{"compound": "Mn2TiO4", "space_group": "P4322", "method": "r2SCAN+U", "τ_ideal on (001) along [100] [GPa]": 15.01, "shear strain at peak stress [%]": 25}
{"compound": "TiO2", "space_group": "P-31m", "method": "r2SCAN+U", "τ_ideal on (001) along [100] [GPa]": 25.46, "shear strain at peak stress [%]": 25}
{"compound": "HfZr3C2", "space_group": "R-3m, No. 166", "system": "plane: (0 0 1), along: 1 0 0", "method": "r²SCAN", "τ_ideal on (001) along [100] [GPa]": 2.46, "shear strain at peak stress [%]": 10}
{"compound": "FeTiO3", "space_group": "P-1", "method": "r2SCAN+U", "τ_ideal on (001) along [100] [GPa]": 1.88, "shear strain at peak stress [%]": 4}